Simulation summary

Calculations on substitutional gallium (Ga_Hf) near the interface in an amorphous HfO₂-on-In₃GaZn₂O₈ stack, both layers amorphous (2.0 Å into the amorphous HfO2 from interface 2, at a site bonded to 7 O) with DFT-HSE06 (remark: one site in one model; a metastable level; this method missed its lab check) yield a vertical level above valence band of amorphous In3GaZn2O8 (charge 0 to -1) of 2.46 eV, a relaxation energy after the vertical transition (charge 0 to -1) of 1.63 eV and a mass-weighted displacement ΔQ between the charge states (0/-1) of 5.9 amu^½ Å.